Compound, Space group, Theory, "Electrons per atom (filled shells, Ga 4s)", "Band centre from the Fermi level (filled shells, Ga 4s) [eV]", "Electrons per atom (filled shells, Ga 4p)", "Band centre from the Fermi level (filled shells, Ga 4p) [eV]"
Ga3Hf3Ni2Rh, "P-62m, no. 189", DFT-r2SCAN, 1.1, -7.18, 2.4, -3.07